formula & space group & system & functional & remark & vertical emission energy if radiative (electron capture at charge +2) [eV] & vertical photoionization energy (electron release from charge +1) [eV] \\
\hline
monoclinic HfO2 & P21/c & C on O's site next to Si on Hf's site, on the O site with 4 Hf neighbours at a mean 2.20 Å, net spin 0 μB at charge +2 and 1 μB at charge +1, in a metastable form at charge +2 & DD-r²SCAN & it has rearranged away from the named sites; one charge is never the lowest (negative U); such values missed their lab check & 2.57 & 5.18 \\